Calculated properties

A chlorine–gallium defect pair (ClO–GaAl) in α-Al2O3 (No. 167) (charge +2, spin 1/2, about C1 symmetry, nucleus: Al with 5 O at 1.77 to 2.04 Å and 1 Cl at 2.27 Å, 2.01 Å from the atom with the most spin) was studied in DD-PBE0 on HSE06 geometries (remark: the isotropic part lacks core polarization), where its isotropic ²⁷Al hyperfine coupling a equals -9.59 MHz and its axial ²⁷Al hyperfine coupling b (A∥ = a + 2b) equals 0.80 MHz.
A boron–hafnium defect pair (BAl–HfAl) in AlN (charge 0, spin 1/2, about C1 symmetry, nucleus: Al with 4 N at 1.85 to 1.90 Å, 3.26 Å from the atom with the most spin) was studied in DD-PBE0 on HSE06 geometries (remark: the isotropic part lacks core polarization), where its isotropic ²⁷Al hyperfine coupling a equals 48.8 MHz and its axial ²⁷Al hyperfine coupling b (A∥ = a + 2b) equals 2.42 MHz.